CoNiPt10 (space group P2/m) was studied in EAM (force field) (remark: not the ground state; without LO-TO splitting), where its highest-frequency Γ mode without LO–TO splitting equals 200 cm^-1.
BaSrMg4O6 (space group C2/m) was studied in PET-OMat-S (machine-learned potential) (remark: without LO-TO splitting), where its highest-frequency Γ mode without LO–TO splitting equals 555 cm^-1.